[r²SCAN] TiAl3 (I4/mmm), (001) surface, D022 structure, 17.1 Å slab, relaxed in the 1×1 cell, cut between atomic planes 2.14 Å apart, with Al outermost on one side and Ti and Al on the other, on the side cut with Al outermost, for the outermost Al atom (remark: r2SCAN probably overstates the clean faces' magnetism): site-resolved magnetic moment = 0.00 μB